First-principles data

- HfCoZn in P$\bar{6}$2m: r²SCAN net magnetic moment μ 0.06 μB per atom
- TlCeCr$_{2}$O$_{8}$ in C2/m: r²SCAN+U electron effective mass m$_{n}$* (density of states) 2.2 m_0, conduction-band effective DOS at 300 K 8e+19 cm^-3, ΔE to next CB (same spin) 0.08 eV, separation between E$_{c}$↑ and E$_{c}$↓ 0.02 eV, valence band DOS mass 29 m_0, valence band effective density of states N$_{v}$ at 300 K 4e+21 cm^-3
- La$_{4}$Bi$_{2}$AsS in Imma: r²SCAN+rVV10 number of electrons in occupied 5d states per La atom 2.0, number of electrons in occupied 4f states per La atom 0.2, band center ε_4f − E$_{F}$ of occupied La states -1.84 eV, number of electrons in occupied 6s states per Bi atom 1.6, band center ε_6s − E$_{F}$ of occupied Bi states -10.56 eV, number of electrons in occupied 6p states per Bi atom 3.6
- zirconium dodecaboride in Fm$\bar{3}$m: r²SCAN mean Zr Bader volume 11.9 Å3, mean B Bader volume 7.4 Å3
- FePS3 in C2/m: r²SCAN+rVV10 conduction-band effective mass 14.00 m_0
- Ca$_{3}$PtP$_{2}$ in Pnma: r²SCAN ΔE$_{hull}$ 56 meV per atom, cohesive energy E$_{c}$ 4.35 eV atom⁻¹, volumetric mass density 4.60 g/cc, formation enthalpy with spin-orbit coupling -1.217 eV atom⁻¹
- Na3Mn2InS6 in P-1: r²SCAN largest magnetic moment from the spin density integrated over an atomic sphere 3.69 μB
- thortveitite-type indium pyrosilicate: r²SCAN valence-band separation E$_{v1}$ − E$_{v2}$ 0.00 eV